Computed values

When YAlO₃ [R3m, No. 160] is calculated with PBEsol, the formation energy is -3.32 eV per atom. As measured, YAlO3 (perovskite, Pnma) has a formation enthalpy of -3.7589 eV/atom (298 K).

When Hg₆S₃Se₂Te [Cm, No. 8] is calculated with r2SCAN (remark: doubtful: it includes the strain energy of another functional's geometry), the formation energy is -0.19 eV per atom.

We ran LDA on Ta3Cr3C4 [P3m1] (remark: doubtful: it includes the strain energy of another functional's geometry) and found that its formation energy is -0.20 eV per atom.

We ran r2SCAN+rVV10 on LaYSc₂O₆ [P-3m1, No. 164] (remark: doubtful: it includes the strain energy of another functional's geometry) and found that its formation energy is -3.86 eV per atom.